Calculated properties

crystal, space group, method, Abbe number
C14H18N4O4S2, P-1, r²SCAN+rVV10 shifted to the HSE06 gap, 9.2
C16H18O6, P-1, r²SCAN+rVV10 shifted to the HSE06 gap, 8.2
ZnPdF5, C2/c, r²SCAN shifted to the HSE06 gap, 4.7
C22H30O6S2, P-1, r²SCAN+rVV10 shifted to the HSE06 gap, 4.9
C22H4F10N4O2, P-1, r²SCAN+rVV10 shifted to the HSE06 gap, 8.5
C12H8O4N2, P-1, r²SCAN+rVV10 shifted to the HSE06 gap, 13
InAlF4, C2/m, r²SCAN+rVV10 shifted to the HSE06 gap, 5.6
C10H9ClO2, P-1, r²SCAN+rVV10 shifted to the HSE06 gap, 11